DFT results

Compound & Space group & Method & Volume [Å3/atom] \\
\hline
YMgRh4In2 & P4/mmm & r2SCAN & 16.8 \\